At the PBEsol level, the (1 1 0) surface of Ba1 Li4 P2 [I41/amd] (4.9 Å film) shows an E_surf of 0.78 J/m².
At the PBEsol level, the (1 0 0) surface of alpha-TiPt (11.4 Å film) shows an E_surf of 2.07 J/m².
At the LDA level, the (010) surface of Ga [Cmce] (7.6 Å film) (remark: doubtful: it includes the strain energy of another functional's geometry) shows an E_surf of 1.05 J/m². Experiment gives Ga (Cmce) a mean surface energy of 0.77 J/m² (293 K).
According to PBE, the (1 1 1) surface of face-centered cubic Ni (10.0 Å film) (remark: doubtful: it includes the strain energy of another functional's geometry) has an E_surf of 1.92 J/m². Experimentally, Ni (Fm-3m) has a mean surface energy of 1.81 J/m² (solid-vapor, at the melting point).
At the PBE level, the (1 0 0) surface of Si1 Ti1 [Cmmm] (10.9 Å film) shows an E_surf of 1.59 J/m².
At the PET-MAD-S 1.6 (machine-learned potential) level, the (0 1 0) surface of Ag2 Cd1 Sn1 [P21/m] (4.8 Å film) shows an E_surf of 0.64 J/m².
According to LDA, the (1 0 0) surface of O4 Ru1 Ta1 [Cmmm] (9.6 Å film) has an E_surf of 1.68 J/m².
At the MACE-MPA-0 (machine-learned potential) level, the (0 1 0) surface of baddeleyite (ZrO2) (7.9 Å film) shows an E_surf of 2.15 J/m². As measured, ZrO2 (monoclinic, P21/c) has a mean surface energy of 1.9 J/m² (surface enthalpy, derived from experimental data).
At the MACE-MPA-0 (machine-learned potential) level, the (110) surface of Ni3Zn2Ga [P4/mmm] (3.9 Å film) shows an E_surf of 1.36 J/m².
According to PET-OMAD-S (machine-learned potential), the (001) surface of Sc2InN3 [Immm] (14.5 Å film) has an E_surf of 2.72 J/m².
According to LDA, the (110) surface of rock-salt ScN [Fm-3m] (8.0 Å film) (remark: doubtful: it includes the strain energy of another functional's geometry) has an E_surf of 3.22 J/m².
According to PBEsol, the (0 1 0) surface of Hg2 Mg2 Te5 Zn1 [Cm] (4.5 Å film) has an E_surf of 0.23 J/m².
At the LDA level, the (010) surface of Ta3CN2 [Amm2] (9.2 Å film) (remark: doubtful: it includes the strain energy of another functional's geometry) shows an E_surf of 3.70 J/m².
According to PBE, the (11-20) surface of Al2 Au1 Co1 Tl2 [R-3m] (6.3 Å film) has an E_surf of 0.81 J/m².
According to PBEsol, the (1 1 0) surface of Heusler TiFe2Sn [Fm-3m] (6.3 Å film) (remark: doubtful) has an E_surf of 2.35 J/m².
At the PBEsol level, the (1 0 0) surface of Si2 Ti1 Zr1 [Pmn21] (7.5 Å film) (remark: doubtful: it includes the strain energy of another functional's geometry) shows an E_surf of 2.06 J/m².